Crystal & Case & Functional & Lowest harmonic wavenumber [cm-1] \\
\hline
gaseous Pb(C6H12NS2)2 (C6H12NS2 has SMILES CCN(C(=S)[S-])C(C)C) & from the crystal with space group C2/c, 2 formula units per primitive cell & rev-vdW-DF2 & 8 \\
gaseous Al2(NMe2)4(Me)2 & from the crystal with space group P21/c, 4 formula units per primitive cell, hypothetical packing copied from the Ga analogue, an ordered model of a disordered crystal & rev-vdW-DF2 & 28 \\